Compound & Space group & System & Theory & Remark & Result \\
\hline
ordered Sn0.4Ge0.6S0.2Te0.8 & Cm, No. 8 & Ga at the Ge position (6-fold site), 1 in every 9 substituted & PBEsol & - & computed widest gap near the Fermi level 0.218 eV \\
Y4Ag & I4/mmm, No. 139 & neutral interstitial Ag, supercell size: 25 atoms & r2SCAN & - & largest shift of a host atom 1.031 Å \\
Pb6S5Se & Pmmm & neutral S vacancy (site 1 of 3), 24-atom cell & HSE06 & doubtful: the k-points may have missed a band edge, or a crossing of bands & computed gap between filled and empty levels 0.074 eV \\
TiAl3-type Pd3In & - & Sn at the Pd position (site 2 of 2), 1 in every 24 substituted & HSE06 & doubtful: it includes the strain energy of another functional's geometry & substitution energy 0.13 eV \\
WMo3C2 & P2 & neutral C vacancy (site 4 of 4), 24-atom cell, from the pure elements & r2SCAN+SOC & doubtful: it includes the strain energy of another functional's geometry & formation energy 1.04 eV \\
Ir4Rh4Ni & I4/mmm, No. 139 & (110) slab, 11.3 Å thick film & LDA & - & density of states within about 0.2 eV of the Fermi level 1.340 states/eV per atom \\
Pt5In & P-62m, No. 189 & Co at the Pt position (next to 3 In and 9 Pt), 6.67% Co substitution & r2SCAN & - & lattice constant a 4.852 Å; lattice constant c 4.661 Å; mean distance from the doped site to its 12 nearest neighbours 2.777 Å; change in volume per atom -0.905 % \\
TaRuSi & Pnma, No. 62 & - & r2SCAN & - & volume 14.6 Å³ per atom \\
MgPtO3 & R3c, No. 161 & - & MACE-MPA-0 (machine-learned potential) & - & formation energy -1.53 eV per atom \\
ordered PbS0.5Se0.25Te0.25 & R-3m, No. 166 & - & HSE06 & - & computed band gap 0.90 eV \\
Be2Zn2CdSSe4 & Imm2 & - & HSE06 & - & formation energy -0.85 eV per atom \\
Ti2NbRh3 & P4/mmm, No. 123 & (110) slab, 4.1 Å thick film & r2SCAN & - & mean distance to the nearest neighbour 2.547 Å; distance between the film's outermost nuclei 2.236 Å; shortest distance between two atoms 2.489 Å \\
CaFe2SiP & - & slab cut parallel to the (100) plane, ~8 Å thick, outermost Ca replaced by Sr & PBEsol+DMFT & - & largest lasting moment of a d shell in the paramagnet 1.426 μB; largest instantaneous moment of a d shell 2.034 μB; mass enhancement of the quasiparticles 2.824 \\
NaLuPo2 & R-3m, No. 166 & (11-20) slab, 8.8 Å thick film & PBEsol+D3 & - & computed band gap 1.32 eV \\
La2W3O12 & C2/c, No. 15 & Pt at the W position (4-fold site), 1 in every 6 substituted & HSE06 & - & lattice constant a 8.085 Å; lattice constant b 11.69 Å; lattice constant c 11.24 Å; mean distance from the doped site to its 4 nearest neighbours 1.862 Å; change in volume per atom -3.306 % \\
Cd6SSe5 & P31m, No. 157 & (10-10) slab, 12.8 Å thick film & PBEsol & - & computed smallest direct gap 1.335 eV \\